Calculated properties

When C_O-Si_Hf in monoclinic hafnium oxide (C1-symmetric defect at the 3-fold O site, q = +4) is calculated with PBEsol at r2SCAN's lattice, the average distance between the defect C atom and 2 neighboring O atoms is 1.283 Å and the average distance between the defect Si atom and 2 neighboring O atoms is 1.740 Å.